When the Σ9 (114)[1-10] symmetric tilt grain boundary in bcc Mo is calculated with PBEsol (remark: not checked against measurements), the work of separation (W_sep) is 4.90 J m⁻².
We ran RPBE on the fcc Rh(111) / 12.4 H atoms per nm² / fcc Rh(111) junction (listed from the bottom up, close-packed rows parallel, the two leads aligned) (remark: the same calculation in r2SCAN missed its lab check; an idealized interface) and found that its work of separation at the weakest cut is 2.18 J m⁻².
When the Σ5 (310) twin boundary in B20 CoSi is calculated with r2SCAN (remark: not checked against measurements; r2SCAN probably overstates its magnetism), the work of separation (W_sep) is 2.96 J m⁻².
We ran RPBE on the Σ31 (651)[-111] symmetric tilt grain boundary in rock-salt TiN (remark: not checked against measurements) and found that its work of separation (W_sep) is 1.72 J m⁻².